{"formula": "AlY2BN4", "sg": "No. 8", "xc": "GGA-PBE", "cell volume per atom [A^3/atom]": 13.4}
{"formula": "Co2Mn", "sg": "No. 164", "case": "at 5 GPa", "xc": "PET-OMAD-S (machine-learned potential)", "cell volume per atom [A^3/atom]": 9.8}